Computed values

[scalar-relativistic r2SCAN] an isolated pair of neutral P and Nb atoms, lowest electronic state found, positive if the Nb end is positive: dipole moment μ at an interatomic distance of 1.8 Å = 2.81 D, dipole moment μ at an interatomic distance of 2 Å = 3.72 D